compound; symmetry; functional; a-axis length [angstrom]; cell parameter along the c axis [angstrom]; density [g/cc]; mean nearest-neighbour distance [angstrom]; expt.
tetragonal ULi₄O₅; I4/m, #87; r²SCAN; 6.689; 4.440; 5.780; 2.034; a = 6.721, c = 4.451 Å (tetragonal)